Computed values

| crystal | symmetry | case | observed | method | remark | calculated Eg [eV] |
|---|---|---|---|---|---|---|
| PdFe8 | I4/mmm | - | - | vdW-DF2 | - | 0.0 |
| trigonal RbLiSnCl6 | P312 | external pressure of 2 GPa | - | DFT-HSE06 | - | 4.5 |
| BeCd2Zn5Se8 | R3m | - | - | DFT-r2SCAN | - | 1.5 |
| rhombohedral CaMgPH | R-3m | +2% biaxial strain parallel to (11-20), zero out-of-plane strain | - | DFT-HSE06 | - | 2.1 |
| RbK2F3 | Immm | - | - | CAM-B3LYP | - | 10.2 |
| GaBP2 | P3m1 | +2% uniaxial strain along [1-100], other dimensions held | - | MS-PBEl | doubtful: the cells may differ in a second way, such as a distortion that only some of them made, so their differences needn't come from the stated change | 0.7 |
| orthorhombic BaAu2AlGe | F222 | - | - | DFT-PBEsol | - | 0.0 |
| triclinic GaPSSe3 | P1 | +1.5% biaxial strain parallel to (001), zero out-of-plane strain | - | DFT-HSE06 | - | 2.7 |
| orthorhombic ZnCdCl4 | P2221 | - | - | DD-RSH-CAM | - | 6.9 |
| cubic CoPdSi | F-43m | in the IrPdSi lattice | - | SCAN | - | 0.0 |
| tetragonal Cd4ZnSe5 | I-4m2 | - | - | DFT-HSE06 | - | 1.6 |
| tetragonal thallium niobate | P4mm | - | - | CAM-B3LYP | - | 6.0 |
| tetragonal BaNi2Ga2 | I4/mmm | - | - | DFT-r2SCAN | - | 0.0 |
| MnCo2Zn4 | R-3m | - | - | LDA+SOC | - | 0.0 |
| tetragonal K2SrSnS4 | I-42m | -3% isotropic strain within the (001) plane | - | DD-PBE0 | - | 4.0 |
| orthorhombic TaZr3 | Pmm2 | - | - | DFT-HSE06 | - | 0.0 |
| trigonal Fe7Al2 | P-3m1 | +3.6% isotropic strain within the (0001) plane | - | DFT-HSE06 | - | 0.0 |
| tetragonal VCo3Al2 | P4/mmm | in the VCo3Ga2 lattice | - | DFT-r2SCAN | - | 0.0 |
| trigonal Ag2HfCl6 | P-31m | - | - | DD-r2SCANH | - | 5.6 |
| orthorhombic Pt2SeS | Fmmm | uniaxially strained by -2.25% along [100] | - | DFT-r2SCAN | doubtful: two programs disagree under PBEsol | 0.4 |
| monoclinic Ag2ZnGeSeTe3 | Cm | - | - | DFT-HSE06 | doubtful | 0.4 |
| tetragonal CaInSe2 | P4/mmm | - | - | SG4 | - | 0.0 |
| trigonal Hf5S3Se5Te2 | P3m1 | +4.5% isotropic strain within the (0001) plane | - | HISS | - | 0.9 |
| rocksalt zinc(II) oxide | Fm-3m | - | ZnO (phase not stated): band gap = 3.37 eV (bulk literature value) | sX-LDA | - | 3.1 |
| rhombohedral Ge6SiC | R3m | uniaxially strained by +1% along [0001] | - | DFT-r2SCAN | - | 0.0 |
| trigonal Al3PAs2 | P3m1 | - | - | r2SCAN-L | - | 1.7 |
| YTiB4 | Pmmm | - | - | DFT-HSE06 | - | 0.0 |
| tetragonal aluminum monoxycarbide | P-4m2 | +1.5% isotropic strain within the (001) plane | - | revM11 | - | 7.4 |
| trigonal Hg2Mg4SeTe5 | P3m1 | - | - | evGW@r2SCAN | - | 0.9 |
| CsRb2P | Fm-3m | - | - | DFT-r2SCAN | - | 1.4 |
| rhombohedral Zn2Sc3InO8 | R-3m | - | - | DFT-HSE06 | - | 4.6 |
| Cd2Sn2P3Sb | C2 | - | - | r2SCAN0 | - | 1.5 |